DFT results

compound  space group  functional  volume [Å³ per atom]
orthorhombic AgNb  Pmma, orthorhombic  SevenNet-l3i5 (machine-learned potential)  17.7